First-principles data

At the r2SCAN+U+rVV10 shifted to the HSE06 gap level, the potassium indium vanadium chloride K2InVCl6 (P-1) shows a static refractive index n(0) of 2.00, an optical dielectric constant of 3.98, a refractive index at 589 nm of 2.00, a birefringence in the long-wavelength limit of 0.245, a 589 nm birefringence of 0.749 and an E_onset (direct absorption, α = 1/μm) of 1.73 eV. According to r2SCAN shifted to the HSE06 gap, the gadolinium aluminum sulfide Gd3AlS6 (Cmc2_1) has a static refractive index n(0) of 2.39, an optical dielectric constant of 5.73, a refractive index at 589 nm of 2.52, a birefringence in the long-wavelength limit of 0.049, a 589 nm birefringence of 0.063 and an Abbe's number of 14. According to r2SCAN shifted to the HSE06 gap, NaTlZn2F6 (P4/mmm) has a static refractive index n(0) of 1.65, an optical dielectric constant of 2.74, a refractive index at 589 nm of 1.68, a birefringence in the long-wavelength limit of 0.009, a 589 nm birefringence of 0.011 and an Abbe's number of 40. At the r2SCAN+rVV10 shifted to the HSE06 gap level, B1 SrSe shows a static refractive index n(0) of 2.17, an optical dielectric constant of 4.70, a refractive index at 589 nm of 2.27, an Abbe's number of 15, an E_onset (direct absorption, α = 1/μm) of 3.71 eV and a calculated absorption onset energy minus bandgap of 0.64 eV. In the lab, it shows a refractive index of 2.22 (at 589 nm) and an electronic permittivity of 4.8 (rock-salt).